When FeNi$_{9}$Cu$_{2}$ (P4/mmm) is calculated with DFT (r2SCAN), the average volume per atom is 10.8 Å³ per atom. We ran AM05 on GaTaO$_{4}$ (P1) (remark: doubtful: it includes the strain energy of another functional's geometry) and found that its energy per atom referenced to the P2/c atomic arrangement is 37.68 meV per atom. When CsMnRuO$_{6}$ (P$\bar{3}$1m) is calculated with DFT-PBEsol, the N(E) within ~0.4 eV of E$_{F}$ is 0.416 states/eV per atom, the spin polarization near E$_{F}$ is 17.47 % and the largest local magnetic moment (spin contribution) is 1.498 μ_B. We ran DFT-PBEsol on Sc$_{2}$C$_{2}$N$_{4}$O (C2/c) and found that its average volume per atom is 10.0 Å³ per atom. When EuCuSF (P4/nmm) (-1% uniaxial strain along [001]) is calculated with DFT (LDA), the largest local magnetic moment (spin contribution) is 6.737 μ_B. We ran hybrid DFT (HSE06) on Bi$_{3}$PTe$_{6}$ (R3m) and found that its theoretical smallest valence-to-conduction band gap at the same k-point is 0.491 eV. We ran MACE-MPA-0 (machine-learned potential) on Cu$_{2}$VGaO$_{4}$ (P$\bar{6}$m2) and found that its C44 is 26.77 GPa, its Poisson's ratio (Hill) is 0.347, its aggregate compressional wave velocity V$_{P}$ is 5.983 km/s, its polycrystalline transverse sound velocity is 2.894 km/s and its Debye temperature from elastic wave velocities is 426.5 K. When Cd$_{2}$HgZn$_{2}$Te$_{5}$ (R3m) (R3m order with 10% unlike pairs) is calculated with hybrid DFT (HSE06), the theoretical bandgap is 0.87 eV.